Relaxed structures from a DFT study of interstitial Zn at the As core of the 90° Shockley partial in AlAs (F-43m)

They can include metastable forms and reference structures, such as a clean host or a free molecule. Learned potentials proposed many of the starting structures, and made any amorphous part.

The defect in the dipole's cell (Al288As288Zn, charge -3, net moment 1 μB), relaxed in r2SCAN:
577
Lattice="19.6482 -19.728 0.0167 22.0094 19.728 -0.0284 0 0 16.0645" pbc="T T T"
As 20.437 -16.856 0.032
Al 22.73 -16.018 0.028
As 15.677 -13.572 0.017
As 22.633 -13.555 0.018
Al 18 -12.747 0.019
Al 24.92 -12.686 0.007
As 10.984 -10.274 0.011
As 17.98 -10.28 0.014
As 24.902 -10.237 0.007
Al 20.303 -9.454 0.013
As 20.347 -6.992 0.015
As 27.24 -6.981 0.006
Al 15.718 -6.162 0.006
Al 22.669 -6.155 0.012
Al 29.552 -6.182 0.015
Al 8.626 -6.129 0.015
As 8.542 -3.671 0.022
As 15.847 -3.703 0.003
As 22.797 -3.697 0.018
As 29.606 -3.735 0.011
Al 3.857 -2.86 0.014
Al 18.204 -2.879 0.011
Al 25.126 -2.851 0.008
As 18.549 -0.434 0.003
As 25.444 -0.403 0.006
As 38.341 -0.437 0
Al 1.183 0.42 0.045
Al 7.965 0.413 0.043
Al 20.864 0.419 0
As 35.466 2.842 0.013
As 21.17 2.871 0.001
Al 30.586 3.616 -0.011
Al 23.501 3.712 -0.004
Al 37.797 3.686 0.009
Al 16.677 3.764 0.002
As 30.628 6.112 -0.017
As 16.748 6.204 -0.003
As 23.623 6.173 -0.003
Al 19.048 7.001 -0.004
Al 25.953 6.998 -0.007
As 19.077 9.448 -0.011
As 12.155 9.453 -0.012
As 26.001 9.461 -0.008
Al 14.471 10.221 -0.005
Al 21.378 10.279 -0.011
Al 28.329 10.284 -0.011
As 14.461 12.655 0.004
As 21.354 12.731 -0.018
As 28.315 12.749 -0.014
Al 23.656 13.566 -0.015
As 23.566 16.02 -0.02
Al 18.937 16.829 -0.022
Al 31.932 -3.033 0.087
As 3.513 -0.411 0.087
Al 13.966 0.624 0.263
As 32.487 -0.633 0.425
Al 11.651 0.618 1.374
As 34.714 -0.633 1.643
As 12.265 -3.587 1.865
As 10.961 2.943 1.928
As 16.956 -16.908 2.033
Al 19.258 -16.043 2.04
As 19.159 -13.579 2.027
As 26.069 -13.508 1.997
Al 14.457 -12.802 2.026
Al 21.471 -12.743 2.025
As 14.47 -10.309 2.019
As 21.453 -10.281 2.02
As 28.341 -10.249 2.002
Al 16.803 -9.472 2.024
Al 30.653 -9.478 2.014
Al 9.828 -9.413 2.027
Al 23.762 -9.434 2.019
As 16.854 -6.998 2.028
As 23.806 -6.978 2.019
As 30.648 -7.044 2.023
As 9.85 -6.917 2.023
Al 19.191 -6.173 2.023
Al 12.198 -6.074 1.957
Al 26.121 -6.146 2.015
As 5.067 -3.67 2.029
As 19.321 -3.709 2.03
As 26.234 -3.69 2.018
Al 35.198 -3.05 1.966
Al 21.662 -2.866 2.019
Al 28.556 -2.87 2.026
Al 14.702 -2.826 1.994
As 21.948 -0.412 2.02
As 28.818 -0.414 1.994
Al 17.525 0.405 2.042
Al 24.286 0.435 1.987
As 31.683 2.823 2.039
As 4.238 2.875 2.01
As 17.752 2.866 2.009
As 24.645 2.886 2.001
Al 34.109 3.592 1.988
Al 20.055 3.702 2.015
Al 27.01 3.7 1.981
Al 6.494 3.771 1.97
Al 13.227 3.805 1.974
As 34.118 6.088 1.984
As 13.292 6.241 2.003
As 20.172 6.161 2.007
As 27.114 6.171 1.996
Al 8.716 7.039 1.964
Al 15.603 6.994 2.007
Al 22.483 6.997 2.007
Al 29.462 6.975 1.993
As 15.62 9.433 2.008
As 22.529 9.457 2.001
As 29.508 9.459 1.995
Al 17.921 10.246 1.997
Al 24.845 10.291 2.001
As 17.9 12.688 1.983
As 24.832 12.752 1.997
Al 20.187 13.542 1.987
Al 27.15 13.594 1.999
As 20.097 15.985 1.976
Al 22.371 16.842 1.981
As 22.072 19.292 1.986
Al 32.967 -6.33 2.051
As 32.957 -3.921 2.09
Al 7.386 -2.79 2.063
As 15.256 -0.429 2.07
Al 39.374 0.35 2.07
Al 4.699 0.431 2.067
As 7.075 -0.337 2.186
Al 31.135 0.401 2.162
As 11.791 -0.391 3.68
Al 11.209 -2.766 3.933
As 38.121 -0.461 3.943
As 20.451 -16.866 4.031
Al 22.743 -16.02 4.034
As 15.608 -13.699 4.026
As 22.636 -13.559 4.027
Al 17.941 -12.813 4.029
Al 24.933 -12.715 4.02
As 10.984 -10.294 4.033
As 17.954 -10.333 4.025
As 24.908 -10.258 4.022
Al 20.28 -9.483 4.025
Al 13.309 -9.431 4.018
Al 27.213 -9.429 4.014
As 20.337 -7.016 4.024
As 27.24 -6.977 4.024
As 13.338 -6.934 3.998
Al 22.656 -6.164 4.021
Al 29.554 -6.179 4.032
Al 15.695 -6.141 4.033
Al 8.696 -6.016 4.034
As 36.37 -3.799 3.979
As 15.796 -3.671 4.045
As 22.785 -3.706 4.021
As 29.624 -3.725 4.042
As 8.733 -3.499 4.043
Al 3.828 -2.873 4.025
Al 18.176 -2.865 4.034
Al 25.108 -2.86 4.015
As 3.504 -0.42 4.019
As 25.359 -0.405 3.998
Al 34.514 0.341 3.96
Al 1.18 0.405 4.004
Al 14.083 0.391 4.044
Al 27.674 0.444 3.97
As 35.236 2.729 3.99
As 14.314 2.867 3.968
As 21.182 2.871 4.022
As 28.126 2.884 4.015
As 7.566 3.024 4.004
Al 37.681 3.515 3.997
Al 16.613 3.686 4.009
Al 23.512 3.713 4.015
Al 30.514 3.676 4.046
Al 9.863 3.801 3.958
As 16.72 6.144 4.013
As 30.602 6.149 4.023
As 9.858 6.246 3.963
As 23.636 6.177 4.013
Al 32.961 6.933 4.012
Al 12.156 7.035 4.006
Al 19.024 6.971 4.014
Al 25.967 7.007 4.009
As 19.062 9.425 4.007
As 12.156 9.468 4.009
As 26.023 9.479 4.007
Al 14.476 10.219 4.024
Al 21.365 10.265 4.008
Al 28.354 10.321 4.005
As 14.472 12.645 4.04
As 21.341 12.718 3.999
As 28.373 12.807 4.001
Al 16.753 13.496 3.989
Al 23.643 13.555 4.001
As 23.543 16.007 3.992
Al 18.969 16.896 3.973
Al 31.935 -2.936 4.077
As 18.533 -0.419 4.097
Al 20.864 0.418 4.052
As 32.17 -0.475 4.158
Al 8.073 0.629 4.279
Al 10.384 0.618 5.391
Al 39.37 0.33 5.868
As 10.981 2.954 5.944
As 16.939 -16.928 6.021
Al 19.247 -16.06 6.026
As 19.15 -13.593 6.032
As 26.067 -13.509 6.041
Al 14.447 -12.819 6.026
Al 21.464 -12.753 6.032
As 14.466 -10.323 6.017
As 21.443 -10.289 6.032
As 28.349 -10.249 6.018
Al 16.8 -9.486 6.028
Al 30.66 -9.459 6.029
Al 9.827 -9.417 6.039
Al 23.752 -9.442 6.024
As 16.858 -7.014 6.025
As 23.788 -6.985 6.029
As 30.665 -7.021 6.038
As 9.847 -6.921 6.038
Al 19.194 -6.182 6.03
Al 26.101 -6.155 6.027
Al 32.978 -6.248 6.05
Al 12.194 -6.077 6.024
As 5.039 -3.703 6.025
As 19.329 -3.721 6.028
As 26.195 -3.7 6.029
As 12.254 -3.586 6.026
Al 35.295 -3.003 6.026
Al 21.668 -2.876 6.031
Al 28.507 -2.874 6.032
Al 7.346 -2.809 6.033
As 35.499 -0.59 5.981
As 21.988 -0.426 6.039
As 28.676 -0.411 5.991
Al 24.304 0.434 6.03
As 4.223 2.879 6.031
As 17.728 2.861 6.026
As 24.638 2.886 6.031
Al 34.104 3.541 6.031
Al 13.266 3.743 5.985
Al 20.045 3.689 6.026
Al 26.989 3.712 6.035
Al 6.49 3.769 6.036
As 34.112 6.052 6.029
As 13.289 6.195 6.002
As 20.167 6.152 6.022
As 27.108 6.179 6.027
Al 8.719 7.034 5.981
Al 15.596 6.978 6.022
Al 22.481 6.987 6.022
Al 29.451 6.992 6.036
As 15.621 9.42 6.029
As 22.525 9.447 6.016
As 29.502 9.471 6.021
Al 17.919 10.247 6.015
Al 24.841 10.277 6.016
As 17.899 12.691 6.006
As 24.82 12.737 6.009
Al 20.187 13.546 6.007
Al 27.136 13.571 6.006
As 20.096 15.991 5.988
Al 22.373 16.848 5.999
As 22.102 19.303 5.988
As 32.998 -3.814 6.078
Al 14.662 -2.803 6.071
As 6.785 -0.408 6.105
Al 4.515 0.418 6.066
Al 17.351 0.414 6.09
Al 30.989 0.397 6.069
As 31.654 2.807 6.073
As 14.969 -0.352 6.197
As 10.244 -0.404 7.681
Zn 33.846 -0.425 7.684
Al 10.852 -2.788 7.939
As 20.429 -16.865 8.041
Al 22.724 -16.028 8.047
As 15.665 -13.591 8.039
As 22.626 -13.566 8.041
Al 17.99 -12.76 8.041
Al 24.913 -12.698 8.034
As 10.981 -10.292 8.05
As 17.971 -10.292 8.041
As 24.886 -10.253 8.035
Al 13.317 -9.461 8.028
Al 20.294 -9.462 8.041
Al 27.195 -9.454 8.026
As 13.368 -6.98 8.008
As 20.337 -6.999 8.044
As 27.198 -7.015 8.035
Al 15.716 -6.168 8.034
Al 22.658 -6.161 8.042
Al 29.504 -6.242 8.043
Al 8.623 -6.129 8.049
As 29.511 -3.818 8.044
As 15.848 -3.707 8.033
As 22.778 -3.703 8.046
Al 3.851 -2.862 8.044
Al 18.207 -2.882 8.042
Al 25.102 -2.86 8.046
As 38.547 -0.456 8.033
As 18.56 -0.437 8.037
Al 20.878 0.414 8.039
As 35.458 2.773 8.005
As 7.631 2.888 8.015
As 21.175 2.867 8.038
As 14.396 3.022 8.02
Al 23.506 3.706 8.047
Al 37.78 3.668 7.999
Al 9.881 3.787 7.957
Al 16.68 3.761 8.035
As 9.854 6.232 7.985
As 16.752 6.201 8.034
As 23.626 6.168 8.036
Al 32.959 6.936 8.036
Al 12.16 7.013 8.009
Al 19.05 7.003 8.03
Al 25.956 6.99 8.043
As 12.158 9.454 8.014
As 19.076 9.451 8.026
As 26 9.455 8.031
Al 14.469 10.235 8.03
Al 21.378 10.28 8.025
Al 28.327 10.28 8.036
As 14.462 12.672 8.041
As 21.351 12.732 8.019
As 28.312 12.746 8.023
Al 16.761 13.483 8.027
Al 23.653 13.566 8.018
As 23.559 16.021 8.011
Al 18.972 16.808 8.016
As 36.37 -3.815 8.055
As 8.538 -3.67 8.053
Al 31.801 -3.07 8.074
As 31.624 -0.66 8.122
As 3.503 -0.413 8.113
As 25.364 -0.407 8.053
Al 1.168 0.411 8.051
Al 7.956 0.411 8.071
Al 27.69 0.428 8.056
Al 36.288 0.385 8.11
As 28.128 2.873 8.052
Al 30.514 3.658 8.084
As 30.604 6.138 8.051
Al 13.967 0.623 8.294
Al 11.649 0.619 9.403
As 12.266 -3.588 9.894
As 16.979 -16.861 10.048
As 26.069 -13.51 10.026
Al 21.482 -12.738 10.05
As 14.473 -10.302 10.045
As 21.452 -10.278 10.048
As 28.346 -10.249 10.03
Al 30.662 -9.474 10.04
Al 23.759 -9.439 10.049
As 30.66 -7.041 10.043
Al 26.103 -6.159 10.048
Al 12.199 -6.076 9.985
Al 35.239 -2.909 10.029
Al 14.704 -2.827 10.024
As 34.938 -0.497 9.971
As 4.231 2.876 10.037
As 10.96 2.945 9.96
As 17.753 2.863 10.043
Al 34.201 3.522 10.026
Al 20.056 3.7 10.05
Al 6.491 3.769 9.999
Al 13.226 3.808 10.005
As 34.142 6.044 10.024
As 13.291 6.245 10.034
As 20.173 6.159 10.04
Al 8.717 7.038 9.993
Al 15.602 6.999 10.039
Al 22.483 6.996 10.043
As 15.619 9.44 10.04
As 22.529 9.457 10.035
As 29.51 9.453 10.046
Al 17.922 10.249 10.038
Al 24.844 10.293 10.037
As 17.905 12.691 10.04
As 24.831 12.755 10.03
Al 20.192 13.54 10.032
Al 27.149 13.598 10.033
As 20.108 15.989 10.034
Al 22.385 16.841 10.027
Al 19.287 -16.026 10.053
As 19.172 -13.565 10.05
Al 14.465 -12.793 10.05
Al 16.808 -9.466 10.052
Al 9.828 -9.414 10.061
As 16.855 -6.993 10.057
As 23.791 -6.984 10.05
As 9.85 -6.917 10.053
Al 19.193 -6.17 10.055
Al 32.965 -6.239 10.062
As 32.967 -3.808 10.081
As 5.064 -3.667 10.061
As 19.323 -3.708 10.064
As 26.197 -3.704 10.054
Al 21.664 -2.867 10.06
Al 28.512 -2.881 10.063
Al 7.383 -2.787 10.095
As 15.258 -0.429 10.101
As 21.952 -0.414 10.072
As 28.726 -0.419 10.082
Al 4.689 0.432 10.096
Al 17.529 0.402 10.074
Al 24.291 0.43 10.076
Al 39.489 0.426 10.069
As 31.743 2.78 10.061
As 24.647 2.881 10.06
Al 27.015 3.689 10.086
As 27.116 6.163 10.055
Al 29.465 6.965 10.074
As 22.136 19.299 10.053
As 7.067 -0.335 10.216
Al 31.08 0.386 10.215
As 11.791 -0.392 11.709
Al 36.014 0.415 11.921
Al 27.201 -9.456 12.043
Al 13.315 -9.422 12.045
As 13.341 -6.927 12.027
Al 29.517 -6.247 12.05
As 36.335 -3.764 12.046
Al 11.211 -2.766 11.963
As 38.346 -0.42 12.038
As 35.486 2.845 12.03
As 14.311 2.868 11.999
As 7.562 3.026 12.037
Al 16.61 3.687 12.039
Al 37.807 3.695 12.028
Al 9.861 3.803 11.989
As 16.717 6.145 12.042
As 9.858 6.249 11.996
As 23.634 6.178 12.05
Al 32.984 6.933 12.033
Al 12.156 7.041 12.038
Al 19.023 6.968 12.045
As 19.065 9.421 12.042
As 12.156 9.476 12.042
As 26.022 9.483 12.042
Al 14.471 10.244 12.045
Al 21.366 10.265 12.042
Al 28.354 10.327 12.042
As 14.461 12.679 12.049
As 21.346 12.72 12.039
As 28.374 12.812 12.034
Al 16.747 13.519 12.037
Al 23.647 13.558 12.038
As 23.55 16.013 12.037
Al 18.943 16.846 12.026
As 20.451 -16.85 12.068
Al 22.748 -16.017 12.067
As 15.686 -13.568 12.057
As 22.636 -13.559 12.059
Al 18.007 -12.745 12.059
Al 24.932 -12.724 12.051
As 10.991 -10.294 12.059
As 17.984 -10.281 12.057
As 24.897 -10.271 12.053
Al 20.305 -9.455 12.058
As 20.348 -6.996 12.059
As 27.207 -7.018 12.052
Al 22.665 -6.155 12.059
Al 15.699 -6.136 12.064
Al 8.697 -6.012 12.063
As 29.536 -3.828 12.059
As 15.797 -3.667 12.077
As 22.79 -3.7 12.063
As 8.734 -3.495 12.072
Al 31.819 -3.034 12.097
Al 3.835 -2.868 12.064
Al 18.178 -2.863 12.069
Al 25.113 -2.859 12.071
As 3.518 -0.414 12.069
As 18.531 -0.417 12.134
As 25.397 -0.411 12.079
Al 1.206 0.429 12.072
Al 14.082 0.392 12.074
Al 20.863 0.418 12.097
As 28.194 2.835 12.082
As 21.179 2.871 12.059
Al 30.62 3.578 12.105
Al 23.508 3.713 12.062
As 30.641 6.084 12.076
Al 25.963 7.012 12.051
Al 27.753 0.371 12.157
As 31.629 -0.637 12.333
Al 8.073 0.632 12.308
Al 10.385 0.619 13.42
As 35.001 -0.443 13.934
Al 35.187 -2.913 14.03
As 29.018 -0.487 14.038
As 10.979 2.956 13.975
Al 13.264 3.745 14.016
As 34.19 6.142 14.045
As 13.287 6.198 14.034
Al 8.718 7.033 14.016
Al 15.594 6.983 14.048
As 15.616 9.427 14.048
As 22.525 9.448 14.048
As 29.509 9.462 14.046
Al 17.919 10.244 14.044
Al 24.84 10.283 14.047
As 17.902 12.69 14.033
As 24.824 12.74 14.042
Al 20.187 13.55 14.042
Al 27.14 13.576 14.037
As 20.097 16.006 14.034
Al 22.379 16.854 14.043
As 16.973 -16.857 14.079
Al 19.285 -16.028 14.081
As 19.172 -13.564 14.072
As 26.066 -13.507 14.076
Al 14.507 -12.744 14.066
Al 21.483 -12.739 14.07
As 14.491 -10.268 14.053
As 21.453 -10.277 14.068
As 28.347 -10.251 14.052
Al 16.825 -9.453 14.065
Al 30.657 -9.462 14.068
Al 9.829 -9.413 14.062
Al 23.761 -9.438 14.06
As 16.87 -6.989 14.06
As 23.796 -6.984 14.066
As 30.658 -7.027 14.069
As 9.849 -6.917 14.067
Al 32.971 -6.266 14.081
Al 19.205 -6.168 14.067
Al 26.109 -6.162 14.064
Al 12.196 -6.075 14.056
As 32.956 -3.838 14.094
As 5.046 -3.698 14.06
As 19.336 -3.71 14.066
As 26.212 -3.716 14.072
As 12.255 -3.585 14.057
Al 21.676 -2.869 14.072
Al 28.516 -2.859 14.058
Al 7.352 -2.807 14.066
Al 14.661 -2.802 14.103
As 6.796 -0.405 14.141
As 21.994 -0.42 14.083
Al 4.53 0.425 14.111
Al 17.342 0.415 14.121
Al 24.316 0.43 14.081
Al 39.419 0.419 14.056
As 31.941 2.793 14.111
As 4.221 2.884 14.07
As 17.721 2.861 14.056
As 24.655 2.886 14.064
Al 20.037 3.69 14.057
Al 27.019 3.705 14.056
Al 34.277 3.665 14.056
Al 6.49 3.771 14.071
As 20.163 6.151 14.054
As 27.116 6.175 14.054
Al 22.475 6.99 14.052
Al 29.465 6.977 14.052
As 22.112 19.315 14.051
As 14.962 -0.351 14.229
Al 32.692 0.4 14.221
As 10.25 -0.403 15.712
Al 36.036 0.415 15.942
As 13.369 -6.971 16.045
As 36.335 -3.796 16.014
Al 10.854 -2.787 15.973
Al 27.825 0.386 15.975
As 7.632 2.889 16.05
As 28.183 2.853 16.044
Al 9.882 3.787 15.991
As 9.854 6.232 16.02
Al 12.159 7.012 16.044
Al 32.968 6.961 16.042
Al 16.75 13.49 16.036
Al 13.322 -9.449 16.067
Al 27.213 -9.429 16.061
As 14.394 3.022 16.052
